DFT results

1. α-cristobalite SiO₂(101) with 4.9 Q3 silanols per nm², etch step (*O)3Si(OH) + HF(g) + H2O(g) → (*O)3SiF + H2O(g) + H2O(g) (HF replacing OH, with H2O as the proton's relay), surface area of 1.63 nm² per cell: transition-state theory on RPBE//r2SCAN+rVV10 (remark: r2SCAN+rVV10 missed its lab check on barriers; a lower path may exist; this method's largest rise lies between other states) common logarithm of the elementary-step rate constant in s⁻¹ at 25 °C, referenced to the adsorbed state -4.2, common logarithm of the elementary-step rate constant in s⁻¹ at 250 °C, referenced to the adsorbed state 3.8, common logarithm of the elementary-step rate constant in s⁻¹ at 600 °C, referenced to the adsorbed state 8.1